[DFT (r2SCAN)] Mn2FePtNi4 [Pmm2], +3% biaxial strain in the (010) plane: net magnetic moment = 1.7 μB/atom